DFT results

[HSE06+D3(BJ)] RhSbS3 in P2_1/m, no. 11, free-standing 2D crystal, 3 layers: electron affinity = 4.53 eV
[PBEsol] Cs2TeO2F4 in C2/m, no. 12, (010) surface plane, 6.3 Å film: electron affinity = 2.57 eV
[r2SCAN] Tl3Cd2I7 in Pbam, no. 55, (010) surface plane, 7.4 Å film: electron affinity = 3.43 eV
[mBEEF] Al5P2Sb3 in I-4m2, (100) surface, 6.2 Å film: electron affinity = 5.15 eV
[HSE06] BaMgAsH in P4/nmm, no. 129, (101) surface plane, 11.9 Å film: electron affinity = 2.92 eV
[LDA] Ag2GeTe3 in Imm2, (100) surface, 8.9 Å film: electron affinity = 4.69 eV
[LDA] YWN3 in Pmc2_1, no. 26, (010) surface plane, 17.7 Å film: electron affinity = 3.89 eV
[PBEsol] Pb4SnTe5 in Immm, (100) surface, 4.5 Å film: electron affinity = 3.64 eV